Task: estimate the optB86b-vdW result for Mo4Si3Ge (space group C2/m, #12) (remark: doubtful: it includes the strain energy of another functional's geometry).
Answer: E_f -0.13 eV per atom

Task: estimate the HSE result for CrTa4 (space group I4/m, #87).
Answer: lowest zone-center optical phonon frequency (negative if imaginary) 106.2 cm⁻¹

Q: What does LDA give for CaTiCu2Ge (space group I-4m2) (on the lattice of CaTiIr2Ge)?
A: The electronic density of states near the Fermi level (within about 0.2 eV) is 0.560 states/eV per atom.

Task: estimate the r²SCAN result for AlIn2P2As (space group P-3m1, #164).
Answer: bulk modulus B 87 GPa

Q: What does GGA-PBEsol give for WV4Zr (space group F-43m, #216)?
A: The bulk modulus B is 198 GPa.

Q: What does r2SCAN+rVV10 give for HfZnN2 (space group P3m1, #156)?
A: The V/N is 12.0 Å³ per atom.

Task: estimate the r²SCAN result for Ga2In2N3Sb (space group R3m, #160) (at 8 GPa).
Answer: electronic density of states near the Fermi level (within about 0.2 eV) 0.125 states/eV per atom

Q: What does HSE give for Ba4PdP (space group P2/m) (remark: doubtful: the cell may not be fully relaxed)?
A: The frequency of the highest optical mode at Γ in the computed cell is 207.2 cm⁻¹.

Task: estimate the optB88-vdW result for LiK2As (space group R3m, #160) (remark: doubtful: it relaxed to a cell whose proportions differ from the given one's by over 8%).
Answer: E_f -0.57 eV per atom

Task: estimate the GGA-PBEsol result for ZnIn2Ba3 (space group P4/mmm, #123) (on the lattice of Ba3Mg2Zn).
Answer: ρ_0λ along c 21.21 10⁻¹⁶ Ω m²

Q: What does GGA-PBEsol give for SnZnY2N4 (space group Pm, #6)?
A: The lowest zone-center optical phonon frequency (negative if imaginary) is 57.93 cm⁻¹.

Task: estimate the r²SCAN result for In2ScYN4 (space group R3m, #160) (-2% uniaxial strain along [0001]).
Answer: V/N 12.7 Å³ per atom

Task: estimate the HSE06+D3(BJ) result for Cu2TiCl6 (space group R3).
Answer: computed band gap 2.07 eV

Q: What does GGA-PBEsol give for Co3FeMn2Si6 (space group C2/m, #12)?
A: The mean interatomic distance between manganese and its 8 nearest neighbouring atoms is 2.378 Å and the mean interatomic distance between iron and its 8 nearest neighbouring atoms is 2.381 Å.

Task: estimate the WC result for PtCs2F4Cl2 (space group I4/mmm, #139) (-1% uniaxial strain along [001]).
Answer: V/N 20.9 Å³ per atom

Q: What does BEEF-vdW give for Ga7As4Sb3 (space group R3m, #160) (at 2 GPa)?
A: The computed band gap is 0.00 eV.

Q: What does SCAN give for Ga3AlP2AsSb (space group Pmm2, #25)?
A: The V/N is 22.8 Å³ per atom.

Q: What does BLYP give for NiZr2Si (space group P21/m, #11) (remark: doubtful: it includes the strain energy of another functional's geometry)?
A: The E_f is -0.61 eV per atom.

Task: estimate the mBJ result for Be2STe (space group I-42d, #122) (+2.4% biaxial strain in the (001) plane).
Answer: computed minimum vertical band gap 2.791 eV

Q: What does OFR2 give for VZrCrRu (space group P4mm)?
A: The V/N is 14.7 Å³ per atom.

Task: estimate the PBEsol on HSE06 bands + spin-orbit coupling result for macedonite (TiPbO3) (+3.6% shear strain between [100] and [001]).
Answer: directionally averaged hole mobility at room temperature 59.38 cm² V⁻¹ s⁻¹

Q: What does SevenNet-l3i5 (machine-learned potential) give for GaPdO2 (space group P63/mmc, #194)?
A: The V/N is 12.0 Å³ per atom.

Q: What does LDA give for Nb2Ba2O7 (space group C2/m, #12)?
A: The lowest zone-center optical phonon frequency (negative if imaginary) is 56.35 cm⁻¹.

Q: What does r2SCAN+D3(BJ) give for Pt5Se6Te4 (space group P3m1, #156)?
A: The E_f is -0.42 eV per atom.

Task: estimate the HSE result for AlSc2N3 (space group P-3m1, #164).
Answer: computed band gap 1.44 eV

Task: estimate the HSE result for AlGa2PSb2 (space group P3m1, #156).
Answer: E_f -0.27 eV per atom

Task: estimate the HSEsol result for ZrSi (space group Cmcm, #63).
Answer: electronic density of states near the Fermi level (within about 0.4 eV) 0.310 states/eV per atom

Q: What does TM give for L12 Pt3Co?
A: The computed band gap is 0.00 eV.

Q: What does HISS give for CoFe2Ge (space group P4/mmm, #123) (+1% biaxial strain in the (100) plane, other dimensions held)?
A: The electronic density of states near the Fermi level (within about 0.2 eV) is 0.303 states/eV per atom, the spin polarization near E_F is -24.42 %, the maximum local spin moment is 3.284 μ_B, the energy difference ΔE with respect to the unstrained lattice is 1.060 meV per atom and the mean in-plane stress (negative in compression) is 1.629 GPa.

Q: What does GGA-PBEsol give for In2Al2N3As (space group Pm) (-3% biaxial strain in the (001) plane, other dimensions held) (remark: without LO-TO splitting)?
A: The highest Γ-point phonon frequency is 691 cm⁻¹.

Task: estimate the PET-MAD-S 1.6 (machine-learned potential) result for Rb3Sc3TeSe5 (space group Cm).
Answer: transverse wave speed c_T in a polycrystalline solid 2.436 km/s and Θ_D (elastic) 262.5 K

Task: estimate the PET-OMat-S (machine-learned potential) result for Sn2GeSi7 (space group Imm2, #44).
Answer: V/N 23.4 Å³ per atom